Calculated properties

Formula & Symmetry & System & Method & Remark & Result \\
\hline
rhombohedral SbScSeTe$_2$ & No. 160 & 2D form, number of layers: 1 & PBE+D3(BJ) & doubtful & E$_{vac}$ − E$_{VBM}$ 5.68 eV \\
BaSrTiVO6 & Pmmm & - & DFT (PBE) & doubtful: the cell and its end members may not have kept one structure & mixing energy relative to Sr$_2$TiVO$_6$ and Ba$_2$TiVO$_6$ in the P4/mmm structure 3.596 meV per atom \\
GaAlAs2 & P3m1 & (11-20) surface, 10.1 Å film & DFT (PBE) & - & E$_{vac}$ − E$_{VBM}$ 5.27 eV \\
AlFe & - & slab model of the (110) surface, ≈8 Å thick, Al → Rh substitution at the outermost Al sites & DFT (PBEsol) & - & average nearest-neighbour interatomic distance 2.517 Å; thickness between the outermost atoms 7.080 Å; nearest-neighbour separation between a substitutional atom and the host film 2.531 Å \\
hexagonal GeSi & No. 187 & (11$\bar{2}$0) surface, 7.8 Å thick hydrogen-passivated film & PBEsol0 & - & CBM depth below vacuum 2.69 eV \\
tetragonal N$_5$Sc$_4$Y & No. 139 & (110) surface, 4.6 Å thick & DFT (PBEsol) & - & specific surface energy 1.18 J/m^2 \\
Cd4Te3S & P-43m & - & DFT (PBEsol) & - & calculated band gap E$_g$ 0.54 eV \\
Li4Mg3Bi & Im-3m & - & DFT (r2SCAN) & - & density of states within about 0.4 eV of the Fermi energy 0.302 states/eV per atom; G$_{VRH}$ 20.73 GPa; modulus of elasticity (Hill average) 50.38 GPa; Poisson's ratio (Hill) 0.215; speed of sound (longitudinal, polycrystalline) 4.244 km/s; aggregate shear-wave velocity V$_S$ 2.557 km/s \\